Calculated properties

PET-OMAD-S (machine-learned potential) gives Ti5Ge in Cmmm a ΔHf of -0.30 eV atom⁻¹.

r2SCAN+rVV10 gives Nb_Sn (site 2 of 3) in HfS₈Sn₃ in Pm, No. 6 (substitution level 1/6) (remark: doubtful) a total magnetization of the cell of 0.333 μB and a largest single-site spin moment (m_max) of 0.195 μB.

HSE predicts that Si substituting for Al in YGaAl2 in P4/mmm (1 in 16) has a substitutional energy of 0.39 eV.

GGA-PBEsol gives the (101̄0) AlTe₂Y₆ surface in P6̄2m, No. 189 (21.3 Å thick layer) an average DOS within approximately ±0.2 eV of the Fermi level of 1.407 states/eV per atom.

HSE predicts that the (101) surface of Y5Pd4In in P4/mmm (10.3 Å film) (remark: doubtful: the cells may differ in a second way, such as a distortion that only some of them made, so their differences needn't come from the stated change) has an electron work function of 3.59 eV.

r²SCAN predicts that Al₃Mn in Fmmm, No. 69 has a longitudinal acoustic velocity (polycrystalline average) of 7.630 km s⁻¹, a speed of sound (shear waves, polycrystal) of 4.599 km s⁻¹ and an elastic Debye temperature θD of 629.0 K.

HSE gives FeGe₂Y in R3̄m, No. 166 (remark: not the ground state; doubtful: the run may have ended in a false, metastable or unconverged electronic or spin state) an average DOS within approximately ±0.4 eV of the Fermi level of 0.356 states/eV per atom, a degree of spin polarisation around EF of -31.03 % and a largest single-site spin moment (m_max) of 2.915 μB.

GGA-PBEsol gives Ir_Zn in sanmartinite (zinc tungstate) (substitution level 1/4) (remark: doubtful) a total magnetization of the cell of 0.171 μB and a largest single-site spin moment (m_max) of 0.035 μB.